Computed values

We ran CCSD(T)//ωB97X-D3(BJ) on the gas-phase dissociative electron attachment e⁻ + SiCl(NCO) → Si(NCO)⁻ + Cl (remark: not checked against measurements) and found that its reaction threshold energy from thermochemistry at 0 K is 3.12 eV. When the gas-phase dissociative electron attachment e⁻ + ZnCl(NMe2) → Zn(NMe2)⁻ + Cl is calculated with B2GP-PLYP-D3(BJ)//ωB97X-D3(BJ) (remark: not checked against measurements), the reaction threshold energy from thermochemistry at 0 K is 3.18 eV. We ran B2GP-PLYP-D3(BJ)//ωB97X-D3(BJ) on the gas-phase ion-pair formation e⁻ + Hf(OEt) → Hf⁺ + OEt⁻ + e⁻ (remark: not checked against measurements; an atom's spin-orbit lowering may be too small) and found that its reaction threshold energy from thermochemistry at 0 K is 10.19 eV. When dissociative electron attachment to gas-phase SiFCl2I yielding F⁻ and SiCl2I is calculated with ωB97M-V//ωB97X-D3(BJ) (remark: not checked against measurements), the reaction threshold energy from thermochemistry at 0 K is 3.14 eV. We ran r²SCAN-D4//ωB97X-D3(BJ) on the gas-phase dissociative ionization e⁻ + GaMe2(NMe2) → GaMe(NMe2)⁺ + CH3 + 2 e⁻ (remark: not checked against measurements) and found that its reaction threshold energy from thermochemistry at 0 K is 9.22 eV. When the gas-phase dissociative ionization e⁻ + Ni(OAc)2 → Ni(OAc) + OAc⁺ (rearranged) + 2 e⁻ is calculated with ωB97M-V//ωB97X-D3(BJ) (remark: not checked against measurements; a ground state's spin is unsure), the reaction threshold energy from thermochemistry at 0 K is 11.82 eV. We ran CCSD(T)//ωB97X-D3(BJ) on the gas-phase dissociative ionization e⁻ + TaMe4 → TaMe3⁺ + CH3 + 2 e⁻ (remark: not checked against measurements; a structure keeps a stray imaginary mode) and found that its reaction threshold energy from thermochemistry at 0 K is 9.27 eV. When the gas-phase dissociative ionization e⁻ + HOCO → CO2⁺ + H + 2 e⁻ (parent molecule: hydroxyformyl radical) is calculated with ωB97M-V//ωB97X-D3(BJ) (remark: not checked against measurements), the reaction threshold energy from thermochemistry at 0 K is 13.64 eV. We ran B2GP-PLYP-D3(BJ)//ωB97X-D3(BJ) on the gas-phase dissociative ionization e⁻ + BCl2(NMe3) → BCl(NMe3)⁺ + Cl + 2 e⁻ (remark: not checked against measurements) and found that its reaction threshold energy from thermochemistry at 0 K is 10.25 eV. We ran ωB97M-V//ωB97X-D3(BJ) on the gas-phase dissociative electron attachment e⁻ + RhCp(CO)(NCMe) → Rh(CO)(NCMe) + Cp⁻ (NCMe: acetonitrile) (remark: not checked against measurements) and found that its reaction threshold energy from thermochemistry at 0 K is 1.10 eV. When the gas-phase dissociative electron attachment e⁻ + Ru(EtCp) → Ru⁻ + EtCp is calculated with ωB97M-V//ωB97X-D3(BJ) (remark: not checked against measurements; an atom's spin-orbit lowering may be too small), the reaction threshold energy from thermochemistry at 0 K is 2.33 eV. We ran B2GP-PLYP-D3(BJ)//ωB97X-D3(BJ) on the gas-phase dissociative electron attachment e⁻ + SiMe3(vinyl) → SiMe3 + C2H3⁻ (remark: not checked against measurements) and found that its reaction threshold energy from thermochemistry at 0 K is 3.66 eV. When the AsH2⁻ + SiH3 channel of dissociative attachment to AsH2(SiH3) in the gas phase is calculated with B2GP-PLYP-D3(BJ)//ωB97X-D3(BJ) (remark: not checked against measurements), the reaction threshold energy from thermochemistry at 0 K is 1.60 eV. When the gas-phase dissociative electron attachment e⁻ + Pt(PF3) → Pt + PF3⁻ is calculated with r²SCAN-D4//ωB97X-D3(BJ) (remark: not checked against measurements; includes a large, rough spin-orbit shift; a ground state's spin is unsure), the reaction threshold energy from thermochemistry at 0 K is 3.40 eV. When the gas-phase dissociative ionization e⁻ + ZrPhCl3 → ZrPhCl2 + Cl⁺ + 2 e⁻ is calculated with B2GP-PLYP-D3(BJ)//ωB97X-D3(BJ) (remark: not checked against measurements), the reaction threshold energy from thermochemistry at 0 K is 18.03 eV. We ran B2GP-PLYP-D3(BJ)//ωB97X-D3(BJ) on the gas-phase dissociative ionization e⁻ + S(OH)(OEt) → S(OH) + OEt⁺ (rearranged) + 2 e⁻ (remark: not checked against measurements) and found that its reaction threshold energy from thermochemistry at 0 K is 8.97 eV. We ran r²SCAN-D4//ωB97X-D3(BJ) on the gas-phase dissociative ionization e⁻ + AlMe(OMe) → Al(OMe) + CH3⁺ + 2 e⁻ (remark: not checked against measurements) and found that its reaction threshold energy from thermochemistry at 0 K is 11.63 eV. We ran r²SCAN-D4//ωB97X-D3(BJ) on the gas-phase dissociative ionization e⁻ + SnH2Ph → SnHPh⁺ + H + 2 e⁻ (remark: not checked against measurements) and found that its reaction threshold energy from thermochemistry at 0 K is 9.71 eV. We ran PBE0-D3(BJ)//ωB97X-D3(BJ) on the gas-phase dissociative electron attachment e⁻ + Si(SiMe3)Cl2 → Si(SiMe3)Cl⁻ + Cl (remark: not checked against measurements) and found that its reaction threshold energy from thermochemistry at 0 K is 2.35 eV. We ran ωB97M-V//ωB97X-D3(BJ) on the gas-phase dissociative ionization e⁻ + LaCl2(NMe2) → LaCl(NMe2) + Cl⁺ + 2 e⁻ (remark: not checked against measurements) and found that its reaction threshold energy from thermochemistry at 0 K is 18.44 eV. We ran CCSD(T)//ωB97X-D3(BJ) on the AlH2⁻ + SiH3 channel of dissociative attachment to AlH2(SiH3) in the gas phase (remark: not checked against measurements) and found that its reaction threshold energy from thermochemistry at 0 K is 1.86 eV. When the gas-phase ion-pair formation e⁻ + SiMe2(SH) → SiMe2⁺ + SH⁻ + e⁻ is calculated with ωB97M-V//ωB97X-D3(BJ) (remark: not checked against measurements), the reaction threshold energy from thermochemistry at 0 K is 8.22 eV. We ran r²SCAN-D4//ωB97X-D3(BJ) on the gas-phase dissociative ionization e⁻ + NbMe2 → NbMe⁺ + CH3 + 2 e⁻ (remark: not checked against measurements) and found that its reaction threshold energy from thermochemistry at 0 K is 9.41 eV. When I atom elimination from TiI2 upon gas-phase electron capture to leave the TiI⁻ anion is calculated with ωB97M-V//ωB97X-D3(BJ) (remark: not checked against measurements), the reaction threshold energy from thermochemistry at 0 K is 2.21 eV.